Simulation summary

Task: estimate the DFT (PBE) result for Cr1 Fe1 Si1 in No. 11.
Answer: largest single-site spin moment (m_max) 1.830 Bohr magnetons

Q: What does WC give for Au10 Ba1 Sr1 in No. 191 (-0.8% uniaxial strain along [0001]) (remark: doubtful: it includes the strain energy of another functional's geometry)?
A: The E_strained − E_unstrained is 1.339 meV/atom.

Q: What does r2SCAN+rVV10 give for Ge1 N4 Sn2 in No. 122 (at 4 GPa)?
A: The lowest zone-center optical phonon frequency (negative if imaginary) is 93.06 cm-1.

Q: What does r2SCAN meta-GGA give for Al1 Ni2 Ti1 in No. 225?
A: The a-axis length is 5.847 Å, the calculated density is 6.387 g/cc and the mean NN distance is 2.532 Å.
Measurements on Al1 Ni2 Ti1 (Fm-3m) find a = 5.87 Å (Cu2AlMn type (L21)) and a density of 6.38 g/cm³ (DO3).

Task: estimate the PET-OMat-S+D3(BJ) (machine-learned potential) result for Cd1 Hg1 Se1 Te1 in No. 25.
Answer: volume 32.0 Å³/atom

Q: What does rVV10 give for Pt1 S4 Zr1 in No. 12 (-1.6% uniaxial strain along [001])?
A: The hole effective mass (harmonic mean over directions) is 0.983 mₑ, the E_strained − E_unstrained is 1.432 meV/atom and the uniaxial stress (tension positive) is -1.311 GPa.

Task: estimate the DFT (PBE) result for Nb2 O10 Zr3 in No. 166 (at 2 GPa) (remark: doubtful).
Answer: DOS within ~0.4 eV of EF 0.497 states/eV per atom

Task: estimate the r2SCAN+SOC result for Cs2SnI6 in Fm-3m.
Answer: G_VRH 5.37 GPa, aggregate Young's modulus Y (VRH) 13.68 GPa, C11 14.64 GPa, C12 7.79 GPa, C44 7.26 GPa and VRH Poisson's ratio 0.274

Q: What does DFT (PBE) give for Al1 Ga2 In1 O6 in No. 146 (-1% biaxial strain in the (0001) plane)?
A: The volume is 10.3 Å³/atom.

Q: What does DFT (PBE) give for Ge3SiO8 in P2?
A: The volume is 9.1 Å³/atom.

Task: estimate the PET-OMat-S (machine-learned potential) result for As3 In4 P1 in No. 215 (+0.8% biaxial strain in the (001) plane).
Answer: volume 29.1 Å³/atom

Q: What does PBE0@PBE give for a free-standing 2D crystal of gallium monotelluride (on the lattice of GaSe)?
A: The ionization energy is 5.23 eV.

Task: estimate the DFT (PBE) result for a sheet of SnO.
Answer: ionization energy 5.01 eV

Q: What does r2SCAN meta-GGA give for Ba1 Pb3 in No. 221?
A: The lowest zone-center optical phonon frequency (negative if imaginary) is -57.87 cm-1.

Task: estimate the RPBE result for a free-standing 2D crystal of chromium silicon tritelluride (+3% biaxial strain in its plane).
Answer: ionization energy 5.25 eV

Task: estimate the r2SCAN meta-GGA result for 3C-carborundum.
Answer: relative total energy (P63mc phase taken as zero) -0.11 meV/atom